Calculated properties

| Compound | System | Theory | Remark | Result |
|---|---|---|---|---|
| F-43m CdTe containing 4.5×10²⁰ cm⁻³ of P_Te defects (3.12% of Te sites) | ordered neutral dopants, r2SCAN+rVV10 lattice parameters of the pristine host, spin-orbit coupling neglected | LAK on r²SCAN geometries | not checked against measurements | valence band maximum relative to the Fermi level in the undoped crystal with the same hole density and a uniform neutralising background 0.125 eV |
| 2H-phase MoTe₂ (P63/mmc) with 4.17% Ta-for-Mo substitution (dopant concentration 5.4×10²⁰ cm⁻³) | bulk layered compound, periodic impurities in the neutral charge state, lattice vectors from r2SCAN+rVV10 before doping, SOC off | TASK on r²SCAN+rVV10 geometries | not checked against measurements | E_F depth below E_V (undoped host in the RBA, same hole density p) 0.131 eV; electronic density of states at E_F from the undoped band structure, held rigid with the same number of valence band holes 7.9e+21 per eV per cm³ |
| GaSb (F-43m) with Mg on 1.56% of the Ga sites (2.7×10²⁰ cm⁻³) | periodic array of neutral dopants, at the undoped r2SCAN+rVV10 lattice, no spin-orbit coupling | DFT-r2SCAN | not checked against measurements | valence band maximum relative to the Fermi level in the undoped crystal with the same hole density and a uniform neutralising background 0.163 eV |
| SiGe (F-43m) with Zn on 3.12% of the Si sites (7.3×10²⁰ cm⁻³) | ordered alloy, periodic array of neutral dopants, at the undoped r2SCAN lattice, no spin-orbit coupling | HSE06 on r²SCAN geometries | not checked against measurements | E_F depth below E_V (undoped host in the RBA, same hole density p) 0.446 eV; electronic density of states at E_F from the undoped band structure, held rigid with the same number of valence band holes 5.4e+21 per eV per cm³ |
| F-43m ZnSe containing 6.9×10²⁰ cm⁻³ of Na_Zn defects (3.12% of Zn sites) | periodic neutral impurities, r2SCAN lattice of the undoped host, spin-orbit coupling neglected | TASK on r²SCAN geometries | not checked against measurements | E_F depth below E_V (undoped host in the RBA, same hole density p) 0.145 eV; electronic density of states at E_F from the undoped band structure, held rigid with the same number of valence band holes 7.2e+21 per eV per cm³ |